| compound | symmetry | theory | result |
|---|---|---|---|
| NbFeCa2O6 | P21/c | r2SCAN+U | asymptotic Curie temperature -107 K |
| ScMgPd2 | P4/mmm | r2SCAN | ρλ product along the least favorable axis 11.1 ×10⁻¹⁶ Ω m² |
| HfCrBiO6 | P42nm | r2SCAN+U shifted to the HSE06 gap | calculated onset–gap separation (E_onset − E_gap) 0.25 eV; direct-transition absorption onset at α = 10 × 10⁴ cm⁻¹ 3.40 eV; absorption coefficient at 589 nm from direct transitions 0.00 per μm; ideal solar conversion efficiency of a 0.5 micron thick PV cell without phonon-assisted absorption 8.1 % |
| MgV8O20 | Pm | r2SCAN+U+rVV10 | μ0M 0.066 T; spin polarization P at the Fermi energy 100 % |